With DFT (r2SCAN), we obtain for the point defect H_i in L12 TiPt3 (Pm-3m) a binding energy of one added H atom of -1.05 eV, a volume that one added H atom takes up of 4.5 Å³ and a change of the cell's net moment with one H atom added of 0.00 μB.